According to r2SCAN+rVV10, the band of the Si-O stretch of OH bonded to Si (mixed with the bend of OH bonded to Hf and Si; bend of OH bonded to Si; the higher in wavenumber of 2 such; one mode per cell) at the reacting site after the step Hf-O-H* + SiH3(NiPr2) → Hf-O-SiH3* + HNiPr2 (earlier: HfCl4 binds at O-H and loses Cl as HCl, then H2O replaces the grafted group's Cl with OH, releasing HCl (three times)) on SiO<sub>2</sub>(101) (α-cristobalite, 4.9 single silanols/nm²) (1.6 nm² cell) (remark: not checked against measurements; the product may have lower forms) has an infrared intensity (per cell, field normal to the surface) of 7.5 km/mol.
At the DFT (PBEsol) level, the band of the As-H stretch of AsH2 bonded to Si (the lower in wavenumber of 2 such; one mode per cell) at the reacting site after the step AsH3(g) → AsH2* + H* (at the two atoms of one dimer (bare Si and bare Sn)) on adsorbate-free Si(001)-(2x1) (2.4 nm² cell) (remark: not checked against measurements; the product may have lower forms; rough, from few k-points) shows an infrared intensity (per cell, summed over both in-plane directions) of 26 km/mol.